Simulation summary

BaSrZr2O6 (Cmmm) by r2SCAN meta-GGA -> modulus of rigidity (G) 96 GPa, E 239 GPa
HfCu4Te4 (I-42m) by r2SCAN+rVV10 -> modulus of rigidity (G) 29 GPa, E 76 GPa
Ga5AgSe8 (P-42m) by r2SCAN+rVV10 -> modulus of rigidity (G) 20 GPa, E 53 GPa
Pt3Sb2 (Ibam) by r2SCAN meta-GGA -> modulus of rigidity (G) 25 GPa, E 70 GPa
VTiN (P4/nmm) by r2SCAN meta-GGA -> modulus of rigidity (G) 140 GPa, E 351 GPa
Zr5YN6 (C2/m) by r2SCAN meta-GGA -> modulus of rigidity (G) 156 GPa, E 386 GPa
Be2Lu2SiO7 (P-42_1m) by r2SCAN+rVV10 -> modulus of rigidity (G) 100 GPa, E 254 GPa
HgC4N2H14Br4 (P2_1/c) by r2SCAN+D4 -> modulus of rigidity (G) 7 GPa, E 18 GPa
Al10ZnO16 (R3m) by r2SCAN meta-GGA -> modulus of rigidity (G) 115 GPa, E 292 GPa
Nb2Hf3Ge3 (P6_3/mcm) by r2SCAN meta-GGA -> modulus of rigidity (G) 72 GPa, E 187 GPa
CuYS2 (P3m1) by r2SCAN meta-GGA -> modulus of rigidity (G) 37 GPa, E 97 GPa
Sr2N (R-3m) by r2SCAN+rVV10 -> modulus of rigidity (G) 11 GPa, E 30 GPa
Ni6LiSi4 (P-6m2) by r2SCAN meta-GGA -> modulus of rigidity (G) 59 GPa, E 159 GPa
Bi4InLa2 (P-4m2) by r2SCAN+rVV10 -> modulus of rigidity (G) 26 GPa, E 66 GPa
ScHf4N5 (Immm) by r2SCAN meta-GGA -> modulus of rigidity (G) 176 GPa, E 434 GPa
ZrHf2N2 (P-3c1) by r2SCAN meta-GGA -> modulus of rigidity (G) 132 GPa, E 330 GPa
CdAg2GeTe2Se2 (C2) by r2SCAN+rVV10 -> modulus of rigidity (G) 13 GPa, E 36 GPa
GaAuZr (P-6m2) by r2SCAN meta-GGA -> modulus of rigidity (G) 70 GPa, E 180 GPa
La4SeS2 (R-3m) by r2SCAN meta-GGA -> modulus of rigidity (G) 28 GPa, E 72 GPa
SnZrO4 (P2/c) by r2SCAN meta-GGA -> modulus of rigidity (G) 79 GPa, E 208 GPa
Al16Rh7Sc6 (Fm-3m) by r2SCAN meta-GGA -> modulus of rigidity (G) 77 GPa, E 194 GPa
Ti2Si3 (Fmmm) by r2SCAN meta-GGA -> modulus of rigidity (G) 103 GPa, E 247 GPa
AlZr2Si (Amm2) by r2SCAN meta-GGA -> modulus of rigidity (G) 80 GPa, E 200 GPa
ZnCu3Sr3 (Imm2) by r2SCAN meta-GGA -> modulus of rigidity (G) 17 GPa, E 43 GPa
Sn2CaF6 (P2_1/c) by r2SCAN+rVV10 -> modulus of rigidity (G) 17 GPa, E 44 GPa
YSb3Se6 (P2_1/m) by r2SCAN+rVV10 -> modulus of rigidity (G) 14 GPa, E 36 GPa
Al35SiAs36 (P-3m1) by r2SCAN meta-GGA -> modulus of rigidity (G) 44 GPa, E 115 GPa
Sn4ZrCd3Cu8Te8Se8 (Imm2) by r2SCAN+rVV10 -> modulus of rigidity (G) 15 GPa, E 40 GPa
Mn3Ge (Cmcm) by r2SCAN meta-GGA -> modulus of rigidity (G) 48 GPa, E 119 GPa
Th (Fm-3m) by r2SCAN meta-GGA -> modulus of rigidity (G) 42 GPa, E 100 GPa; vs experiment: shear modulus 26.89 GPa (298 K, quasi-isotropic), Young's modulus 78.6 GPa (fcc)
SnCu2Se2S (Cmc2_1) by DFT (PBEsol) -> modulus of rigidity (G) 25 GPa, E 67 GPa
NbPdSi (Pnma) by DFT-LDA -> modulus of rigidity (G) 94 GPa, E 247 GPa